{"compound": "Eu3InO", "space_group": "Pm-3m", "method": "r2SCAN", "remark": "without LO-TO splitting", "maximum zone-center phonon frequency (no LO-TO splitting) [1/cm]": 231}
{"compound": "HfO4Ta2", "space_group": "I41/amd", "method": "r2SCAN", "remark": "without LO-TO splitting", "maximum zone-center phonon frequency (no LO-TO splitting) [1/cm]": 671}
{"compound": "Pd3TeS3Se2", "space_group": "Cm", "method": "rVV10", "remark": "without LO-TO splitting", "maximum zone-center phonon frequency (no LO-TO splitting) [1/cm]": 255}
{"compound": "MoNiRu2", "space_group": "P4/mmm", "method": "r2SCAN", "remark": "without LO-TO splitting", "maximum zone-center phonon frequency (no LO-TO splitting) [1/cm]": 222}
{"compound": "Mg3Se4Zn", "space_group": "R-3m", "method": "PBEsol", "remark": "without LO-TO splitting", "maximum zone-center phonon frequency (no LO-TO splitting) [1/cm]": 327}
{"compound": "AuLi2NaO", "space_group": "P4/mmm", "method": "PBEsol+D3", "remark": "without LO-TO splitting", "maximum zone-center phonon frequency (no LO-TO splitting) [1/cm]": 520}
{"compound": "SrLiSb", "space_group": "P-6m2", "method": "HSE06", "remark": "without LO-TO splitting", "maximum zone-center phonon frequency (no LO-TO splitting) [1/cm]": 383}
{"compound": "F2Xe", "space_group": "I4/mmm", "system": "at 6 GPa", "method": "r2SCAN+D3(BJ)", "remark": "without LO-TO splitting", "maximum zone-center phonon frequency (no LO-TO splitting) [1/cm]": 507}
{"compound": "CCsN", "space_group": "Pmmn", "method": "LDA", "remark": "without LO-TO splitting", "maximum zone-center phonon frequency (no LO-TO splitting) [1/cm]": 2117}
{"compound": "Ge3PbSi2", "space_group": "P3m1", "method": "PBEsol", "remark": "without LO-TO splitting", "maximum zone-center phonon frequency (no LO-TO splitting) [1/cm]": 369}
{"compound": "Al2LaNi2Sc", "space_group": "P-3m1", "method": "HSE06", "remark": "without LO-TO splitting", "maximum zone-center phonon frequency (no LO-TO splitting) [1/cm]": 326}
{"compound": "LuGeNO2", "space_group": "Imma", "method": "BEEF-vdW", "remark": "without LO-TO splitting", "maximum zone-center phonon frequency (no LO-TO splitting) [1/cm]": 706}
{"compound": "ClN3Pb", "space_group": "P21/m", "system": "uniaxial strain ε = +1.6% along [001]", "method": "r2SCAN", "remark": "without LO-TO splitting", "maximum zone-center phonon frequency (no LO-TO splitting) [1/cm]": 2097}
{"compound": "CdO6Sn2Zn", "space_group": "R3", "method": "r2SCAN", "remark": "without LO-TO splitting", "maximum zone-center phonon frequency (no LO-TO splitting) [1/cm]": 707}
{"compound": "In4Sc3Ti", "space_group": "I4/mmm", "method": "r2SCAN", "remark": "without LO-TO splitting", "maximum zone-center phonon frequency (no LO-TO splitting) [1/cm]": 250}
{"compound": "As2InP2Tl3", "space_group": "C2", "method": "r2SCAN", "remark": "without LO-TO splitting", "maximum zone-center phonon frequency (no LO-TO splitting) [1/cm]": 304}
{"compound": "Br3CaK", "space_group": "Cmcm", "system": "-1.5% biaxial strain parallel to (001)", "method": "r2SCAN", "remark": "without LO-TO splitting", "maximum zone-center phonon frequency (no LO-TO splitting) [1/cm]": 220}
{"compound": "AuIn2SnBi", "space_group": "P3m1", "method": "LDA", "remark": "without LO-TO splitting", "maximum zone-center phonon frequency (no LO-TO splitting) [1/cm]": 141}
{"compound": "Al2In3P2Sb3", "space_group": "R3m", "system": "+3% biaxial strain parallel to (0001)", "method": "GAM", "remark": "without LO-TO splitting", "maximum zone-center phonon frequency (no LO-TO splitting) [1/cm]": 405}
{"compound": "AlCu3", "space_group": "Imm2", "system": "with the lattice vectors of Ag3Al", "method": "PET-OMat-S (machine-learned potential)", "remark": "without LO-TO splitting", "maximum zone-center phonon frequency (no LO-TO splitting) [1/cm]": 111}
{"compound": "C4SiTiV2", "space_group": "P3m1", "system": "uniaxial strain ε = +0.75% along [0001]", "method": "PBEsol", "remark": "without LO-TO splitting", "maximum zone-center phonon frequency (no LO-TO splitting) [1/cm]": 742}
{"compound": "La2PtAl3", "space_group": "R-3m", "method": "PET-MAD-S 1.6 (machine-learned potential)", "remark": "without LO-TO splitting", "maximum zone-center phonon frequency (no LO-TO splitting) [1/cm]": 290}
{"compound": "TlInS", "space_group": "Cmcm", "system": "-1.6% biaxial strain in the (001) plane", "method": "PET-OMAD-S (machine-learned potential)", "remark": "without LO-TO splitting", "maximum zone-center phonon frequency (no LO-TO splitting) [1/cm]": 220}
{"compound": "CaOsO4", "space_group": "I41/a", "method": "SevenNet-0 (machine-learned potential)", "remark": "without LO-TO splitting", "maximum zone-center phonon frequency (no LO-TO splitting) [1/cm]": 871}